Computed values

- Zr₃S₄Te₂ (space group P3m1), biaxially strained by -1% in the (0001) plane: LAK DOS near E_F (about ±0.2 eV) 0.218 states/eV per atom
- TiNiSi₂ (space group P4/nmm): r2SCAN-L DOS near E_F (about ±0.2 eV) 0.748 states/eV per atom
- Nb3VP4 (space group P3m1): HISS DOS near E_F (about ±0.2 eV) 0.452 states/eV per atom
- Mg₂ScPb (space group P4/mmm), using the Mg₂ScSn cell parameters: rVV10 DOS near E_F (about ±0.2 eV) 0.403 states/eV per atom, Fermi velocity averaged over the Fermi surface 6.104 10⁵ m/s